Calculated properties

1. interfacial B in the coincidence cell of Cu(111) on Ta-terminated trigonal Ta2N(0001), area per solute 0.72 nm², supercell with 13:9 surface cells, rotation angle 13.9°, in-plane strains in Ta2N of -1.2% and -1.2%: PBEsol (remark: the same calculation in r2SCAN missed its lab check; an idealized interface, with no sites tried inside the Ta2N; the conductor would break within itself first) Rice-Wang embrittlement energy per solute atom, signed negative for embrittlers and positive for cohesion enhancers, solute ending up on the Cu fracture surface 1.17 eV
2. reaction MoH* → Mo* + H* on Mo/Si-terminated tetragonal MoSi2(110): RPBE//rev-vdW-DF2 (remark: the top lies below the separated reactants or products) forward barrier Ea,fwd, referenced to the adsorbed reactant 0.31 eV
3. cubic gallium arsenide [F-43m, No. 216], substitutional Al on the Ga site at the Ga-core 30° Shockley partial, Burgers vector 1/6⟨112⟩, line along ⟨110⟩, glide plane (111), core structure: glide set, with its core atoms paired along the line, one defect per 16.0 Å of line: dielectric-dependent r2SCAN hybrid on r2SCAN geometries (remark: the same calculation in r2SCAN missed its lab check in Si) Eb to the dislocation (q = 0, Eb > 0 attractive) 0.04 eV
4. reaction PtO(MeCp)* → PtO* + (MeCp)* on Pt(111): r2SCAN+rVV10//rev-vdW-DF2 (remark: this method puts whole depositions too far uphill; an adsorbate's ring lies on the surface, and has nearly left its metal) reaction energy for separately adsorbed reactants and products -0.12 eV